| Formula | System | Functional | Remark | log10 of the uptake rate ratio of W(110) to Si3N4 at 250 °C | log10 of the uptake rate ratio of W(110) to Si3N4 at 400 °C | log10 of the uptake rate ratio of W(110) to Si3N4 at 550 °C |
|---|---|---|---|---|---|---|
| pristine W(110) compared with an amorphous Si3N4 surface carrying 4.3 NH2 and 4.3 NH groups per nm² | initial uptake of Si2Cl6 after the inhibitor aniline (100 Pa; a layer with a one-molecule gap in each cell wherever it stays), under 10 Pa of precursor | transition-state theory on r2SCAN+rVV10 (no better than guessing on published processes) | this method missed its lab check on sticking probabilities; first steps on ideal surfaces, not a film's selectivity; one patch of a glass that a learned potential made; the slab has a lower form; this approach missed its lab check on selectivity; uptake on W(110) may be too high | 1.7 | 2.7 | 3.4 |